Simulation summary

CuLiSe4Y2 [P21/c, No. 14] by r2SCAN meta-GGA => bulk elastic modulus 57 GPa
NaAlTeS [C2/c] by r²SCAN+rVV10 => bulk elastic modulus 19 GPa
B6GaNi20Zn2 [Fm-3m, No. 225] by r2SCAN meta-GGA => bulk elastic modulus 233 GPa
Hf4InPt4Sb3 [P-43m, No. 215] by r2SCAN meta-GGA => bulk elastic modulus 142 GPa
LiO8Pa3 [P-6, No. 174] by r2SCAN meta-GGA => bulk elastic modulus 168 GPa
AgAl4O7 [C2/m, No. 12] by DFT (PBEsol) => bulk elastic modulus 159 GPa
RbSc3Te5 [C2/m, No. 12] by r²SCAN+rVV10 => bulk elastic modulus 32 GPa
Be3Fe2W [P6/mmm, No. 191] by DFT (PBEsol) => bulk elastic modulus 226 GPa
ordered Cd0.25Zn0.75S [I-42m, No. 121] by r²SCAN+rVV10 => bulk elastic modulus 76 GPa
Gd8V7O24 [P-1] by r2SCAN meta-GGA => bulk elastic modulus 166 GPa
HgIr2S5 [C2/m, No. 12] by r2SCAN meta-GGA => bulk elastic modulus 59 GPa
In2O12P3Y [Imma, No. 74] by r2SCAN meta-GGA => bulk elastic modulus 155 GPa
SnTe5 [P2/m, No. 10] by r²SCAN+rVV10 => bulk elastic modulus 39 GPa
GeS30Sc4Zr11 [C2/m, No. 12] by r2SCAN meta-GGA => bulk elastic modulus 37 GPa
Pd5Th [P6/mmm, No. 191] by r2SCAN meta-GGA => bulk elastic modulus 161 GPa
CrO6Y2 [P42/nnm, No. 134] by r2SCAN meta-GGA => bulk elastic modulus 134 GPa